DFT results

crystal  symmetry  system  functional  remark  result
hexagonal LaRu$_{3}$Si$_{2}$  P6/mmm  -  DFT (PBEsol)  -  E$_{form}$ -0.65 eV atom⁻¹
monoclinic CdHgZn$_{2}$S$_{4}$  Cm  (100) biaxial strain, ε = -3%  DFT (PBE)  -  hole eff. mass (directional harmonic avg.) 0.301 m₀
Li3Mg3Ag2  Amm2  -  DFT (PBEsol)  -  maximum first-shell bond length around magnesium 3.067 Å
HfNiSi  F-43m  -2.25% biaxial strain in the (001) plane  PW91  without LO-TO splitting  highest phonon wavenumber at q = 0 (without LO–TO splitting) 330 cm^-1